ZrTiSe4 (space group P2/m, no. 10), Nb on the Zr site, on 1 of 4 sublattice sites
functional: r2SCAN+D3(BJ)-ATM
electronic DOS in a window of about ±0.4 eV centered on the Fermi energy: 0.364 states/eV per atom

Ni3In (100) surface (space group I4/mmm, no. 139), t_film = 3.8 Å
functional: BEEF-vdW
vacuum work function: 4.7 eV